Computed values

When the cesium mercury cobalt chloride Cs2HgCoCl6 (Fm-3m, No. 225) is calculated with r²SCAN+U+rVV10, the enthalpy of formation is -1.51 eV per atom.

We ran r²SCAN+rVV10 on CuGe2Se4 (P-42m, No. 111) and found that its enthalpy of formation is -0.20 eV per atom.